According to DFT (r2SCAN), the point defect Ir_Ge in tetragonal ordered Ge0.25Si0.75 (P-4m2, No. 115) (ordered alloy) (remark: may be far off, from a poor partition) has a Q_Bader(Ir), q = +1 of -1.95 e, a Q_Bader(Ir), q = 0 of -2.13 e and a Q_Bader(Ir), q = -1 of -2.18 e.